Calculations on an H atom (neighbours In at 1.93 Å (which has 5 O), In at 1.99 Å (5 O); nearest O at 2.63 and 2.69 Å) at an O vacancy holding two H (charge +2; as one H on metal and a hydroxyl; the missing O was bonded to 3 In and 1 Zn; nearest metals In at 2.1 Å, In at 2.2 Å, Zn at 2.7 Å, In at 2.7 Å and Zn at 2.9 Å) in amorphous phase of In-Ga-Zn-O with 3:1:1 cation stoichiometry with HSE06 on r²SCAN geometries (remark: such values missed their lab check, which had only other elements; a learned potential made the glass; the sign means little, as η is near 1) yield a ²H quadrupole coupling C_Q (eQV_zz/h) of 0.031 MHz and an asymmetry parameter η of the electric field gradient tensor of 0.90.

Calculations on a free-standing [0001] NW (diameter 0.47 nm) of tantalum disilicide (P6_222, #180) (8 atoms/cell, cell formula Ta3Si5, 300 K, I ∥ wire axis) with PBEsol on rescaled r²SCAN geometries (remark: not checked against measurements) yield a ballistic conductance G_b with E_F shifted by -0.2 eV of 2.97 G₀, a ballistic conductance G_b with E_F shifted by -0.1 eV of 2.94 G₀, a ballistic conductance G_b with E_F shifted by +0.1 eV of 1.05 G₀ and a ballistic conductance G_b with E_F shifted by +0.2 eV of 0.979 G₀.

Calculations on a Si atom (bonded to 3 O at 1.61 to 1.63 Å and 1 Si at 2.35 Å; 1.3 Å from the defect's centre; 4.8 Å into the amorphous SiO2 from the interface) at an O vacancy (charge 0; 4.4 Å into the amorphous SiO2 from the interface) in a stack of 4H-SiC(11-20) with an overlayer of SiO2 with HSE06 (remark: one small model of the interface) yield a ground-state Si partial charge from intrinsic atomic orbitals of 1.42 e.

Calculations on the Sr–vacancy complex (Sr_Hf–V_O) in monoclinic hafnium oxide (charge -1, spin 1/2, on the O site with 3 Hf at a mean 2.08 Å, about C1 symmetry, nucleus: O with 3 Hf at 2.05 to 2.16 Å, 3.72 Å from the atom with the most spin) with r²SCAN on HSE06 geometries (remark: in a test radical the isotropic part was over 25% off the all-electron value) yield an a_iso(¹⁷O) of -11.6 MHz and a ¹⁷O anisotropic hfi parameter (A∥ − a)/2 of -1.92 MHz.

Calculations on Os replacing Ga (Os_Ga) in hexagonal gallium nitride (charge +3, spin 1, about C3v symmetry, nucleus: N with 1 Os at 1.88 Å and 3 Ga at 2.08 Å, 1.88 Å from the atom with the most spin) with PBEsol on HSE06 geometries yield a ¹⁴N Fermi contact hyperfine constant of 0.71 MHz, an axial part b of the ¹⁴N hyperfine interaction (A∥ = a_iso + 2b) of -2.22 MHz, a quadrupolar coupling constant C_Q for nitrogen-14 of 0.95 MHz and a spin-up minus spin-down electron count in the atom's Voronoi cell of 0.171 electrons.

Calculations on a Si atom (bonded to 3 O at 1.63 to 1.65 Å and 1 Si at 2.36 Å; 1.5 Å from the defect's centre; 4.3 Å into the amorphous SiO2 from the interface at the N face (000-1) of GaN) at an O vacancy (charge 0; 4.1 Å into the amorphous SiO2 from the interface at the N face (000-1) of GaN) in a stack of SiO2 on polar GaN surfaces with HSE06 ΔSCF (remark: atoms' shifts narrowly missed their lab check; one small model of the interface; the frozen core made Si's shifts 12% too large in test molecules) yield a defect-induced shift in the Si 2p binding energy of the same atom of -0.71 eV.

Calculations on F diffusion along the Rh(111)/Al-terminated α-Al2O3(0001) coincidence interface (domain-matched at 3:1 surface unit cells, 30° twist, Al2O3 carrying strains of -2.2% and -2.2%) with RPBE (remark: the same calculation in r2SCAN missed its lab check; an idealized interface; some host atoms leave their sites in the lowest form; the cell's two interfaces act on each other across the thin layer) yield a segregation energy relative to the most stable site in bulk Rh (negative = favourable) of -2.68 eV.

Calculations on substitutional K on the Ta site in amorphous Ru37Ta37N26 (arithmetic mean over sites) with r2SCAN (remark: not checked against measurements; a learned potential made the glass; only 2 sites gave a value) yield a substitutional formation energy referenced to bulk K and bulk Ta of 3.34 eV.

Calculations on the band of the symmetric Hf-Cl stretch of Cl bonded to Hf (one mode per cell) at the reacting site after the step O-H* + HfCl4 → O-HfCl3* + HCl on α-quartz SiO2(0001) surface with 9.7 geminal silanols/nm² (cell area 1.4 nm²) with r²SCAN+rVV10 (remark: not checked against measurements; the product may have lower forms; less sure, as it couples to atoms that were held) yield an integrated IR absorption intensity per cell, polarised along the surface normal of 6.1 km/mol.

Calculations on antisite O on the N sublattice (O_N) in sinoite (disilicon dinitride oxide) (spin magnetic moments of 0 and 1 μB in charge states -1 and -2, respectively, metastable in charge state -1) with r²SCAN + one-dimensional multiphonon theory with HSE06 coupling (remark: one charge is never the lowest (negative U); such values missed their lab check badly, and real capture can be far faster) yield an electron-capture cross section of the -1 charge state at 300 K, direct multiphonon process of 7.2e-24 cm².

With RPBE ΔSCF on r²SCAN+rVV10 geometries, we obtain for an O atom (in CO; bonded to C) of the adsorbed product of the step CoCp(CO)2 → Co(C5H5)(CO)* + CO* on bare Al(111) (coverage 0.91 per nm²) (remark: not checked against measurements; the product may have lower forms) a ΔE_B(O 1s) + Φ(adsorbate-free surface), relative to gaseous (C5H5)Co(CO)2, O bonded to C of -2.37 eV.

With r2SCAN, we obtain for Ti on Hf's site next to Y on Hf's site in HfZrO4 (Pc) (polar orthorhombic phase, Hf and Zr in alternate (001) planes, charge -1) an O Bader charge (one atom, 4.1 Å from the defect center) of -1.35 e and an O Bader charge (one atom, 4.3 Å from the defect center) of -1.33 e.